Calculated properties

compound  symmetry  theory  ρ_calc [g/cm^3]  signed distance to the hull of all other phases (positive above) [meV/atom]  total DOS at the Fermi energy [per eV per atom]
C5 Nb5 Ti1  #8  PBEsol  7.34  -24  0.30